Computed values

Task: estimate the G0W0@ωB97X-D3(BJ)//ωB97X-D3(BJ) result for gaseous SiCl(OEt) (name: chloro(ethoxo)silicon).
Answer: binding energy of occupied level 1 (counted from the highest, with levels of like energy grouped) 9.8 eV, binding energy of occupied level 2 (counted from the highest, with levels of like energy grouped) 11.6 eV, binding energy of occupied level 3 (counted from the highest, with levels of like energy grouped) 12.3 eV, binding energy of occupied level 4 (counted from the highest, with levels of like energy grouped) 14.0 eV, binding energy of occupied level 5 (counted from the highest, with levels of like energy grouped) 14.9 eV and binding energy of occupied level 6 (counted from the highest, with levels of like energy grouped) 15.4 eV

Task: estimate the r²SCAN+rVV10 result for the band of the Si-O stretch of OH bonded to Si (mixed with the motion of the slab's own bonds; bend of OH bonded to Si; the higher in wavenumber of 2 such; 3 modes per cell) at the reacting site before the step O-SiMe3* + [AlMe2(OiPr)]2 → O-Al2Me3(OiPr)2* + SiMe4 (earlier: SiMe3(NMe2) binds at O-H and loses NMe2 as HNMe2) on (101)-oriented alpha-cristobalite SiO2 with 4.9 Q3 Si-OH surface sites per nm² (1.6 nm² cell) (remark: such values missed their lab check in r2SCAN+rVV10).
Answer: harmonic wavenumber (intensity-weighted mean) 961 cm-1 and harmonic wavenumber with D in place of H 935 cm-1